Simulation summary

We ran AMSET without the carriers' screening of phonons (r2SCAN's bands fitted to HSE06's, with spin-orbit coupling) on tetragonal AlGaAg2Te4 (space group I-4) and found that its hole mobility at 600 K (AMSET) is 52 cm2/V·s, its AMSET-calculated p-type power factor maximized over carrier concentration at 600 K is 16.9 μW/(cm K²), its thermoelectric power from AMSET for 10¹⁹ holes/cm³ at 600 K is 339 uV/K, its peak p-type ZT at 600 K with an assumed lattice thermal conductivity is 0.57, its hole mobility μh at 600 K along the second-highest-mobility axis (AMSET) is 48 cm2/V·s and its intrinsic hole–polar-phonon scattering rate at 600 K is 61.1 per ps.

We ran AMSET without the carriers' screening of phonons (r2SCAN's bands fitted to HSE06's, with spin-orbit coupling) on monoclinic CdCu2GeTeS3 (space group Cm) and found that its hole mobility at 600 K (AMSET) is 22 cm2/V·s, its AMSET-calculated p-type power factor maximized over carrier concentration at 600 K is 24.1 μW/(cm K²), its thermoelectric power from AMSET for 10¹⁹ holes/cm³ at 600 K is 451 uV/K, its peak p-type ZT at 600 K with an assumed lattice thermal conductivity is 0.80, its hole mobility μh at 600 K along the second-highest-mobility axis (AMSET) is 17 cm2/V·s and its intrinsic hole–polar-phonon scattering rate at 600 K is 94.5 per ps.

We ran AMSET without the carriers' screening of phonons (r2SCAN's bands fitted to HSE06's, with spin-orbit coupling) on tetragonal AlInAg2Se4 (space group I-4) (temperature: 600, bands: hse06, carriers: holes, doping: 19) and found that its hole mobility at 600 K (AMSET) is 8 cm2/V·s, its hole mobility μh at 600 K along the second-highest-mobility axis (AMSET) is 7 cm2/V·s, its ratio of POP to total scattering rate for holes in the pristine crystal at T = 600 K is 88 %, its intrinsic hole–polar-phonon scattering rate at 600 K is 185.6 per ps, its AMSET carrier mobility at a p-type doping level of 10¹⁹ cm⁻³ and T = 600 K is 6 cm2/V·s and its p-type conductivity at p = 10¹⁹ cm⁻³ and 600 K (AMSET) is 10 S/cm.

When chalcopyrite SnMgAs2 (space group I-42d) is calculated with AMSET without the carriers' screening of phonons (r2SCAN's bands fitted to HSE06's, with spin-orbit coupling), the hole mobility at 600 K (AMSET) is 44 cm2/V·s, the AMSET-calculated p-type power factor maximized over carrier concentration at 600 K is 22.8 μW/(cm K²), the thermoelectric power from AMSET for 10¹⁹ holes/cm³ at 600 K is 388 uV/K, the peak p-type ZT at 600 K with an assumed lattice thermal conductivity is 0.74, the hole mobility μh at 600 K along the second-highest-mobility axis (AMSET) is 41 cm2/V·s and the intrinsic hole–polar-phonon scattering rate at 600 K is 59.6 per ps.